## substitutional S on Si site 2 (4 Ti, 1 Ge and 3 Si neighbors) in the amorphous Ti₀.₅₀(Si,Ge)0.50 contact layer on Si₀.₅Ge₀.₅ (sample 24)
r²SCAN (VASP, relaxed) results
segregation energy from the bulk: -1.95 eV
shift of the electron barrier: 0.0374 eV
volume added by the dopant: 7.50 Å³

## sample 3 of the contact of amorphous Ti₀.₃₃Si₀.₆₇ on silicon with Si replaced by In at plane 3, site 4 (4 Si neighbours)
r²SCAN (VASP, relaxed) results
segregation energy from the bulk: -0.668 eV
shift of the electron barrier: 0.554 eV
volume added by the dopant: 7.81 Å³

## sample 22 of the contact of amorphous Ti₀.₅₀Si₀.₅₀ on silicon with Si replaced by B at plane 3, site 1 (4 Si neighbours)
r²SCAN (VASP, relaxed) results
segregation energy from the bulk: -0.343 eV
shift of the electron barrier: 0.612 eV
volume added by the dopant: -9.76 Å³